Q: What does HISS give for a Ga dangling bond back-bonded to three N atoms near the interface of Si3N4 on the polar faces of GaN (0.6 Å into the GaN from interface 1, the Ga face, (0001), of GaN against Si3N4, total charge 0, reaction: Ga-H + H′2 → Ga-H′ + HH′) (remark: one path at one site in one model; the H2 is bound to the site; not checked against measurements)?
A: The initial-state energy relative to the isolated neutral passivated site and gas-phase H2 is 0.91 eV, the relative energy of the transition structure (zero: neutral passivated defect alone + gaseous H2) is 1.63 eV and the energy of the reaction end point, taking the isolated charge-neutral passivated site plus H2(g) as zero is 1.53 eV.

Task: estimate the HISS result for an N dangling bond (backed by two Si) near the interface of Si3N4 on the polar faces of Al0.25Ga0.75N (3.3 Å into the amorphous Si3N4 from interface 1, the metal face, (0001), of Al0.25Ga0.75N against Si3N4, total charge 0, reaction: N-H + H′2 → N-H′ + HH′) (remark: one path at one site in one model; not checked against measurements).
Answer: initial-state energy relative to the isolated neutral passivated site and gas-phase H2 0.43 eV, relative energy of the transition structure (zero: neutral passivated defect alone + gaseous H2) 2.50 eV and energy of the reaction end point, taking the isolated charge-neutral passivated site plus H2(g) as zero 0.43 eV

Q: What does r²SCAN give for a Si dangling bond (backed by three Si, a centre of the Pb family) near the interface of SiO2/Si(001) (model 2) (1.2 Å into the Si from interface 2, total charge 0, reaction: Si-H + H′2 → Si-H′ + HH′) (remark: one path at one site in one model; the reactants have a lower arrangement; the same calculation in HSE06 missed its lab check)?
A: The initial-state energy relative to the isolated neutral passivated site and gas-phase H2 is 0.44 eV.